Computed values

We ran r2SCAN on Nb4Ni2In5 (P2/m) and found that its 5p orbital population per In atom (occupied states) is 2.2 and its barycentre of the filled part of the In 5p band referenced to the Fermi energy is -3.56 eV. We ran r2SCAN on Hf2ZrRh (P4/mmm) and found that its absolute value of eQV_zz/h at the zirconium nucleus is 21.8 MHz, its position of the highest-frequency peak in the zirconium NQR spectrum is 6.54 MHz, its principal EFG component V_zz at the Rh site is -2.63 ×10²¹ V/m² and its asymmetry parameter of the electric field gradient at Rh is 0.00. We ran r2SCAN on PbCaNa2F6 (R3) and found that its hole effective mass m_h* in the (001) plane is 18 mₑ and its hole effective mass along the c axis is 4.3 mₑ. When Ga2CuPd2La (Cmmm) is calculated with r2SCAN, the lanthanum 5d density of states at the Fermi energy per eV per lanthanum atom is 1.27, the lanthanum 4f density of states at the Fermi energy per eV per lanthanum atom is 0.084, the palladium 4d density of states at the Fermi energy per eV per palladium atom is 0.32, the copper 3d density of states at the Fermi energy per eV per copper atom is 0.17, the gallium 4s density of states at the Fermi energy per eV per gallium atom is 0.057 and the gallium 4p density of states at the Fermi energy per eV per gallium atom is 0.40.